Computed values

Pt4Cu (I4/mmm)
functional: HSE06 hybrid DFT
remark: without LO-TO splitting
highest Γ-point phonon frequency: 220 1/cm

BaAgGa3 (I4mm)
functional: HSE06 hybrid DFT
remark: without LO-TO splitting
highest Γ-point phonon frequency: 161 1/cm

Zn4SSe2Te (Pmm2)
functional: Stillinger-Weber (force field)
remark: without LO-TO splitting
highest Γ-point phonon frequency: 428 1/cm

Al₂GaCu₂ (P-3m1)
functional: HSE06 hybrid DFT
remark: without LO-TO splitting
highest Γ-point phonon frequency: 338 1/cm

InCu₂Ba (R-3m)
functional: PET-OMat-S (machine-learned potential)
remark: without LO-TO splitting
highest Γ-point phonon frequency: 178 1/cm

CdMgK₂P₂ (P-4m2)
functional: DFT (PBEsol)
remark: without LO-TO splitting
highest Γ-point phonon frequency: 302 1/cm

InAu₂PdSb (P3m1)
functional: MACE-MPA-0 (machine-learned potential)
remark: doubtful: it relaxed to a cell whose proportions differ from the given one's by over 8%; without LO-TO splitting
highest Γ-point phonon frequency: 119 1/cm

InGa2Al3P6 (P3m1)
functional: PET-OMat-S (machine-learned potential)
remark: without LO-TO splitting
highest Γ-point phonon frequency: 450 1/cm

Ga₅B₃Sb₈ (R3m)
functional: r2SCAN meta-GGA
remark: without LO-TO splitting
highest Γ-point phonon frequency: 551 1/cm

ScCsS₂ (P6₃/mmc), -4.5% [1-100] uniaxial strain, lateral dimensions fixed
functional: HISS
remark: without LO-TO splitting
highest Γ-point phonon frequency: 406 1/cm

TaYAs (I4/mmm)
functional: optB88-vdW
remark: without LO-TO splitting
highest Γ-point phonon frequency: 216 1/cm

FeNi2Cu (P4/mmm)
functional: r2SCAN meta-GGA
remark: without LO-TO splitting
highest Γ-point phonon frequency: 293 1/cm

AlIn₃As₂Sb₂ (P3m1)
functional: PET-OMat-S (machine-learned potential)
remark: without LO-TO splitting
highest Γ-point phonon frequency: 321 1/cm

LuAlNb2O8 (Cm)
functional: r2SCAN meta-GGA
remark: without LO-TO splitting
highest Γ-point phonon frequency: 912 1/cm

Bi₂OS₂ (C2/m)
functional: rVV10
remark: without LO-TO splitting
highest Γ-point phonon frequency: 517 1/cm

SrBa₄O₅ (I4/m), applied [110]–[001] shear of +3.38%
functional: DFT (PBEsol)
remark: without LO-TO splitting
highest Γ-point phonon frequency: 301 1/cm

V2AgCu (P4mm)
functional: DFT (PBEsol)
remark: without LO-TO splitting
highest Γ-point phonon frequency: 267 1/cm

H₂AlCl₅ (P1)
functional: rVV10
remark: doubtful: this method may have relaxed the cell to another structure than the given one; without LO-TO splitting
highest Γ-point phonon frequency: 2637 1/cm

In₂MgCa (Fm-3m)
functional: SOGGA11
remark: without LO-TO splitting
highest Γ-point phonon frequency: 161 1/cm

Sn₂Li₂AgCsS₄ (Cm)
functional: MACE-MPA-0 (machine-learned potential)
remark: without LO-TO splitting
highest Γ-point phonon frequency: 457 1/cm

Sn₂Si₇C (R3m), +1.5% (0001) biaxial strain
functional: r2SCAN meta-GGA
remark: without LO-TO splitting
highest Γ-point phonon frequency: 721 1/cm

Cu₂MgBaP₂ (P-3m1)
functional: r2SCAN meta-GGA
remark: without LO-TO splitting
highest Γ-point phonon frequency: 270 1/cm

AgNiY₂ (Amm2), applied [001]–[100] shear of +6.75%
functional: r2SCAN meta-GGA
remark: without LO-TO splitting
highest Γ-point phonon frequency: 188 1/cm

Ga₅As₄Sb (I-4m2), with the lattice vectors of In₅As₄Sb
functional: DFT (PBEsol)
remark: without LO-TO splitting
highest Γ-point phonon frequency: 207 1/cm

CuBa₂Si (R3m)
functional: PET-OMAD-S (machine-learned potential)
remark: without LO-TO splitting
highest Γ-point phonon frequency: 251 1/cm

CaK₂H₃F (Immm), +1% equibiaxial strain in (001), other strain components zero
functional: r2SCAN meta-GGA
remark: without LO-TO splitting
highest Γ-point phonon frequency: 1234 1/cm

FePbF6 (R-3)
functional: r2SCAN meta-GGA
remark: without LO-TO splitting
highest Γ-point phonon frequency: 444 1/cm

SnSrS₂ (R-3m)
functional: r2SCAN meta-GGA
remark: without LO-TO splitting
highest Γ-point phonon frequency: 243 1/cm

ZnAuNiY (R3m), +2.25% equibiaxial strain in (0001), other strain components zero
functional: r2SCAN meta-GGA
remark: without LO-TO splitting
highest Γ-point phonon frequency: 191 1/cm

TiK₂O₃ (Imm2)
functional: PET-MAD-S 1.6 (machine-learned potential)
remark: without LO-TO splitting
highest Γ-point phonon frequency: 831 1/cm

Sc3MgO (Pm-3m)
functional: DFT (PBEsol)
remark: without LO-TO splitting
highest Γ-point phonon frequency: 420 1/cm

KCsH₂I₄ (I422)
functional: HSE06 hybrid DFT
remark: without LO-TO splitting
highest Γ-point phonon frequency: 682 1/cm